| compound | symmetry | functional | result |
|---|---|---|---|
| Sc2Zr | C2/m | r2SCAN | spontaneous magnetization 0.12 T; degree of spin polarisation at the Fermi energy 4 % |
| FeRh6Cu | P4/mmm | r2SCAN | spontaneous magnetization 0.60 T; degree of spin polarisation at the Fermi energy -20 % |
| Eu2(C2O4)(HPO3)2·4H2O | P-1 | r2SCAN | spontaneous magnetization 0.43 T |
| CoNi2CuN | P4/mmm | r2SCAN | spontaneous magnetization 0.53 T; degree of spin polarisation at the Fermi energy -55 % |
| Ba2SrMg | P4mm | r2SCAN | spontaneous magnetization 0.013 T; degree of spin polarisation at the Fermi energy 33 % |
| FeNi6Rh2 | C2/m | r2SCAN | spontaneous magnetization 1.06 T; degree of spin polarisation at the Fermi energy -66 % |
| CoNi4Ir2 | C2/m | r2SCAN | spontaneous magnetization 0.90 T; degree of spin polarisation at the Fermi energy -41 % |
| Ni2Ti3V(PO4)6 | P1 | r²SCAN+U | spontaneous magnetization 0.081 T |
| K3Sr2PuO6 | C2/m | r²SCAN+U | spontaneous magnetization 0.17 T |
| Ag6PdF12 | R-3 | r2SCAN | spontaneous magnetization 0.084 T; degree of spin polarisation at the Fermi energy -100 % |
| V3CoRu2 | P4/mmm | r2SCAN | spontaneous magnetization 0.37 T; degree of spin polarisation at the Fermi energy 15 % |
| Hf3Co | Imm2 | r2SCAN | spontaneous magnetization 0.10 T; degree of spin polarisation at the Fermi energy 47 % |
| InCrVF6 | P312 | r²SCAN+U | spontaneous magnetization 0.47 T |
| inverse Heusler Fe2RhGe | - | r2SCAN | spontaneous magnetization 1.25 T; degree of spin polarisation at the Fermi energy -22 % |
| Na2(HF2)F2 | P2/m | r2SCAN | spontaneous magnetization 0.13 T |
| Fe7Co | C2/m | r2SCAN | spontaneous magnetization 2.55 T; degree of spin polarisation at the Fermi energy -60 % |